First-principles data

the study of doping limits (r²SCAN+rVV10, against HSE06's band edges) predicts that Ba₂GaGeN in P2₁/m has a n-type doping limit below the conduction-band bottom of -0.76 eV and a p-type doping limit above the valence-band top of -0.39 eV. revTPSS gives ordered W₀.₅Mo₀.₅GaB in Pmmn a calculated band gap of 0.00 eV. DFT (PBEsol) predicts that a (102)-oriented surface of L10 PtZn has a surface energy of 1.79 J/m2. r2SCAN meta-GGA predicts that the (100) surface of BaSr3Ge2 in P21/m has a surface energy of 0.55 J/m2. r²SCAN+rVV10 gives Bi₅CsZr₃ in P6/mmm a net magnetic moment of 0.00 μB/atom. In experiments on HgSe (F-43m), the band gap is 0.0 eV (zero-gap material). HSE06 hybrid DFT gives mercuric selenide in P3̄m1 a calculated least direct gap of 0.14 eV and a calculated band gap with spin-orbit coupling of 0.00 eV. r2SCAN meta-GGA gives a dilute P impurity in α-molybdenum disilicide in I4/mmm a heat of solution of P of -0.22 eV, a heat of solution of P at saturation of 0.46 eV, a change of volume by one atom of P of -0.6 Å³ and an excess of the heat at saturation over that from the element of 0.68 eV. r2SCAN meta-GGA predicts that Al₂OsPtY₂ in Pmc2₁ has a bulk modulus of 123 GPa. r²SCAN+rVV10 gives Bi₂NiO₄ in P2₁/c a density of 8.62 g/cm³, an energy above competing phases of 38 meV/atom and a cohesive energy of 4.33 eV/atom. r²SCAN+U predicts that cadmium orthovanadate in P4₃32 has a net magnetic moment of 0.00 μB/atom. r²SCAN+rVV10 predicts that AsGaO₃ in R3̄ has a volume of 13.1 Å³/atom. HSE06 hybrid DFT gives CaLa5Si12ON21 in P1 a calculated band gap of 4.43 eV. HSEsol gives magnesium ditelluride in Pnnm a formation energy of -0.68 eV/atom. r²SCAN+rVV10 predicts that a (001)-oriented surface of Ge₆Ni₂₃Se₄ in Amm2 has a surface energy of 0.53 J/m2. DD-r²SCANH with spin-orbit coupling gives HgCd3TeSe3 in R3m an excess of the least direct gap over the band gap by DD-r2SCANH of 0.00 eV. G0W0 with spin-orbit coupling predicts that Cl₇Nb₃ in Cmce has a calculated band gap of 1.84 eV. r2SCAN meta-GGA gives a (001)-oriented surface of BaKMoO₆Sc in P4/nmm a surface energy of 0.82 J/m2. r2SCAN meta-GGA gives GeNiY in Imm2 a volume of 18.1 Å³/atom. HSEsol gives BeB4ON4 in R3m a net magnetic moment of 0.00 μB/atom. r2SCAN meta-GGA predicts that AlAu₂InTh in P4/nmm has a bulk modulus of 113 GPa. B3LYP predicts that Cu₁₆O₂₄PbSi₇ in Pm has a volume of 13.8 Å³/atom. DFT (PBEsol) gives a (111)-oriented surface of IrOSnTi₆ in Pmn2₁ a surface energy of 2.09 J/m2. r2SCAN meta-GGA gives a (001)-oriented surface of AlCu in P2/m a work function of 4.55 eV. the study of a defect (r²SCAN, against HSE06's band edges, with one trapped carrier's self-interaction removed) predicts that Mg(Ga) in GaO₂Rb in I4̄2d has a defect's formation energy in mid-gap, under the growth that favours it of 0.45 eV. HSE06 hybrid DFT predicts that AlCdMgN₅Si₂ in P2₁ has a calculated band gap of 3.86 eV. r2SCAN meta-GGA gives TiV2N3 in P-3m1 a mean surface energy of the equilibrium shape of 1.39 J/m², a share of the equilibrium shape on its main form of face of 100 %, a flatness of the equilibrium shape of 1, an elongation of the equilibrium shape of 1, a sphericity of the equilibrium shape of 0.81 and a formation energy of a 5 nm particle of -1.367 eV per atom. HSE06 hybrid DFT predicts that O₅PbSi₂ in P2₁/c has a calculated band gap of 4.98 eV. HSE06+D3 predicts that GaSi3Se in R3m has a calculated least direct gap of 1.75 eV, a calculated band gap with spin-orbit coupling of 1.26 eV, a density of 3.64 g/cm³ and an energy above competing phases of 4 meV/atom. r²SCAN+U gives Ba2Sr6AlV3O16 in P-1 (remark: the magnetic order is undecided) a largest atomic moment of 0.79 μB, a magnetisation of 0.06 T and a lead of parallel spins over the best other order of 0.0 meV per magnetic atom. r2SCAN meta-GGA gives CuErO₆Y₂ in P1 a bulk modulus of 155 GPa. HSE06 hybrid DFT gives Cs₃H₆Lu in P2₁/c a volume of 24.0 Å³/atom. r2SCAN meta-GGA predicts that CaFe₂Pt in Cmcm has a net magnetic moment of 0.00 μB/atom.